First-principles data

At the SevenNet-l3i5 (machine-learned potential) level, K2Ru4As3P (Amm2) shows a lowest optical-branch frequency at the BZ center (negative for an imaginary mode) of 71.35 cm-1.
At the GGA-PBEsol level, Ta3TiV2Pt2 (I4mm) shows a lowest optical-branch frequency at the BZ center (negative for an imaginary mode) of 41.52 cm-1.
At the PET-OMAD-S (machine-learned potential) level, Al1 Ir1 Lu1 (No. 189) (biaxial ε∥ = -3.6%, (0001) plane) shows a lowest optical-branch frequency at the BZ center (negative for an imaginary mode) of 86.94 cm-1.
According to rVV10, C2H12Ga2N2 (No. 14) (P = 2 GPa) has a lowest optical-branch frequency at the BZ center (negative for an imaginary mode) of 42.88 cm-1.
At the GGA-PBEsol level, Bi5 Ca2 In1 (No. 139) shows a lowest optical-branch frequency at the BZ center (negative for an imaginary mode) of 36.60 cm-1.
At the r²SCAN level, Hg2 Mg3 S1 Te4 (No. 160) shows a lowest optical-branch frequency at the BZ center (negative for an imaginary mode) of 16.76 cm-1.
According to HSE, Fe1 Hf1 Si1 (No. 129) has a lowest optical-branch frequency at the BZ center (negative for an imaginary mode) of 98.05 cm-1.
At the SevenNet-l3i5 (machine-learned potential) level, Au1 K1 P1 Rb1 (No. 11) shows a lowest optical-branch frequency at the BZ center (negative for an imaginary mode) of 38.33 cm-1.